DFT results

CAM-B3LYP run on ordered SnHf0.5Zr0.5S3 (space group Pmc21) (remark: doubtful: it includes the strain energy of another functional's geometry) finished: mixing enthalpy with respect to Pnma SnZrS3 and Pnma SnHfS3 = 0.433 meV per atom